First-principles data

monoclinic SrZnB2O5 [C2, no. 5], neutral B-site vacancy, 27-atom cell by PBEsol+SOC -> total magnetic moment per cell 1 Bohr magnetons, maximum local spin moment 0.440 Bohr magnetons, largest orbital moment magnitude on any atom 0.001 Bohr magnetons
orthorhombic scandium chromium oxide (ScCrO4) [Cmcm, no. 63] by DFT (r2SCAN) -> density of states N(E) averaged over approximately EF ± 0.4 eV 0.354 states/eV per atom, DOS spin polarization near EF 99.97 %, maximum local spin moment 0.849 Bohr magnetons
MgAu6Ge [P4/mmm], As substituting for Ge, 1 in 4 by DFT (LDA) (remark: doubtful: it includes the strain energy of another functional's geometry) -> substitution energy 0.18 eV
monoclinic intermetallic Sr2Pt2In [C2/c, no. 15], (100) face, 14.9 Å film by DFT (r2SCAN) -> specific surface energy 0.86 J/m2
kesterite Cu2ZnGeS4, Ag dopant on a Zn site, 1 in 4 by DFT (PBEsol) -> substitution energy 1.55 eV
tetragonal In2AsBi [I-42d, no. 122], (110) face, 6.9 Å film by DFT (r2SCAN) -> calculated band-gap energy 0.38 eV
Ti3Pt2NiSi3 [Imm2], (100) surface, 8.1 Å film by HISS -> calculated minimum direct band gap 0.340 eV
intermetallic BaPdAgZn, thin film exposing the (11-20) face, about 9 Å thick, with Cu for the outermost Ag by mBEEF -> WF 3.17 eV
Fe3CoB4 [Cm] by PBEsol+DMFT -> largest lasting magnetic moment of any d shell in the paramagnetic regime 0.648 Bohr magnetons, max. d-shell μ_inst 1.771 Bohr magnetons, quasi-particle mass in units of the bare band mass 1.816
triclinic In8As3Sb5 [P-1, no. 2], Te dopant on a Sb site (site 3 of 3), 10% Te by hybrid DFT (HSE06) -> density of states N(E) averaged over approximately EF ± 0.4 eV 0.434 states/eV per atom
terlinguaite (Hg2OCl), neutral O-site vacancy, 32-atom cell by HISS -> calculated width of the largest electronic gap close to EF 2.549 eV, calculated highest occupied to lowest unoccupied eigenvalue gap 2.549 eV
bcc Fe [Im-3m, no. 229], substitutional Si atom, 1 in 32 by DFT (r2SCAN) -> substitution energy -1.10 eV
tetragonal ruthenium iridium oxide (RuIrO4) [I4_1md, no. 109], (110) face, 11.2 Å film by HSEsol+SOC -> calculated band-gap energy 0.00 eV
orthorhombic intermetallic Sr2Au3Ga [Pmm2, no. 25], neutral Au on the Ga site, 24-atom cell, from the pure elements by hybrid DFT (HSE06) (remark: doubtful: it includes the strain energy of another functional's geometry) -> E_form -0.11 eV
orthorhombic In4NP2As [Amm2, no. 38], neutral O interstitial defect, 32-atom cell, from the pure elements by hybrid DFT (HSE06) (remark: doubtful: it includes the strain energy of another functional's geometry) -> E_form -1.64 eV
tetragonal intermetallic Nb3In [P4/mmm, no. 123], (110) face, 7.2 Å film by hybrid DFT (HSE06) (remark: doubtful: it includes the strain energy of another functional's geometry) -> specific surface energy 2.04 J/m2